Simulation summary

LAK on r2SCAN geometries gives an O atom (neighbours Ga at 1.91 Å (which has 3 O), Ga at 1.92 Å (4 O), Zn at 2.03 Å (5 O), Zn at 2.07 Å (4 O); 3.08 Å from the defect) at an O vacancy holding one H (charge 0; as H on metal; the missing O was bonded to 3 Ga; nearest metals Ga at 1.7 Å, Ga at 1.9 Å, Ga at 2.3 Å, Zn at 3.4 Å and Zn at 3.7 Å) in amorphous oxide of Ga and Zn in the atomic ratio 1:2 (remark: not checked against measurements; a learned potential made the glass; it may ionize in a larger cell; this form is never the stable one in HSE06) an isotropic ¹⁷O hyperfine coupling of -94.0 MHz, a principal ¹⁷O hyperfine value (smallest in size) of -89.0 MHz, a principal ¹⁷O hyperfine value (middle in size) of -89.0 MHz and a principal ¹⁷O hyperfine value (largest in size) of -105 MHz. LAK on r2SCAN geometries predicts that an O atom (neighbours Ga at 1.85 Å (which has 4 O), Ga at 1.88 Å (4 O), Ga at 1.98 Å (4 O); 5.57 Å from the defect) at an O vacancy (charge +1; the missing O was bonded to 3 Ga; nearest metals Ga at 1.9 Å, Ga at 2.2 Å, Ga at 3.1 Å, Ga at 3.1 Å and Ga at 3.2 Å) in am-Ga2O3 (remark: not checked against measurements; a learned potential made the glass; this form is never the stable one in HSE06) has an isotropic ¹⁷O hyperfine coupling of -151 MHz, a principal ¹⁷O hyperfine value (smallest in size) of -137 MHz, a principal ¹⁷O hyperfine value (middle in size) of -137 MHz and a principal ¹⁷O hyperfine value (largest in size) of -178 MHz.